Calculated properties

Crystal & Space group & System & Method & Remark & Result \\
\hline
rearranged form of bare β-Si3N4(0001) & - & one impact of a neutral 15 eV Ar atom, incident along the normal, aimed at a point 0.1 Å from the highest Si atom, on a line that passes 0.10 Å from Si 0.6 Å below the top and 1.66 Å from N at the top, slab at 0 K, at the moment of the greatest force on the projectile & r²SCAN+rVV10 on r²SCAN geometries & not checked against measurements; one trajectory, not a mean & potential energy (relative to the slab at rest and the projectile far away) 9.00 eV \\
Al8SbAs7 & F-43m & interstitial Ru, an ordered alloy, in the growth that favours it most, with chemical potentials relative to the elements of -1.22 eV for Ru & r²SCAN with HSE06 band edges & a lower state may be missing; not checked against measurements & formation energy with Fermi level at valence band top (charge +2) 2.02 eV; formation energy with Fermi level at valence band top (charge +1) 2.46 eV; formation energy with Fermi level at valence band top (charge 0) 3.35 eV; formation energy with Fermi level at valence band top (charge -1) 5.33 eV; formation energy with Fermi level at valence band top (charge -2) 7.12 eV; formation energy with Fermi level in mid gap 3.29 eV \\
4H-carborundum & P63mc & Cl on the C site neighboring vanadium on the Si site, on the quasi-cubic site of C and the quasi-cubic site of Si, net spin 3 μB at charge +1 and 2 μB at charge 0 & HSE06 & the spin is unsure; depends on the cell's size; such values missed their lab check & emission width at 0 K (hole capture at charge 0) 0.45 eV \\
amorphous In-Ga-Zn-O (In:Ga:Zn = 1:3:6) & - & O atom (bonded to 2 Ga and 1 Zn at 1.84 to 2.16 Å), defect-free, quenched sample 5 & r2SCAN & such values missed their lab check; a learned potential made the glass; the sign means little, as η is near 1 & quadrupole coupling C_Q of ¹⁷O 4.43 MHz; field-gradient asymmetry η 0.93 \\
one F atom on an unsupported h-BN monolayer with a 21.8° misorientation tilt boundary of five- and seven-membered rings bearing B–B bonds & - & the relaxed defect's two sides differ, and one is called the upper, where it lands from above & HSE06-D3(BJ) on r²SCAN+rVV10 geometries & the gap may be that of the cell's other boundary & calculated gap between the filled and empty levels at Γ (in a periodic sheet of 96 atoms) 2.68 eV \\
reaction Rh(C2H4)2(acac)* → Rh(C2H4)2* + acac* on Rh(111) precovered with 1.3 acac per nm² & - & 1.57 nm² cell, acac: acetylacetonate & r²SCAN+rVV10//rev-vdW-DF2 & the same calculation in rev-vdW-DF2 missed its lab check on clean surfaces' barriers; the slab's lower magnetic state isn't used & activation barrier from the adsorbed reactant 0.69 eV; energy of the transition state less that on the clean surface, both relative to the gas 0.30 eV \\
hydroxylated monoclinic HfO2(-111), with 2.3 terminal OH and 2.3 bridging OH per nm² & - & surface Hf atom (bonded to 6 O, and to Cl of the adsorbate; 2.0 Å below the adsorbate-free surface's top heavy atom; one of 3 alike) beside the adsorbed product of the step O-H* + WCl5 → O-WCl4* + HCl, coverage 0.76 per nm² & r²SCAN ΔSCF on r²SCAN+rVV10 geometries & its lab check passed, but had no case like this; its calibration, in a metal, may not carry over; the product may have lower forms; less sure for a transition metal in a compound & core-level Hf 4f7/2 binding energy (from the vacuum level of the adsorbate-free surface, calibrated to one measured line) 21.55 eV \\
gaseous Si(OMe)2(OEt) & - & name: ethoxodimethoxosilicon & binary-encounter-Bethe (BEB) theory on G0W0 levels//ωB97X-D3(BJ) & this method missed its lab check & peak total electron-impact ionization cross section 20.1 Å² \\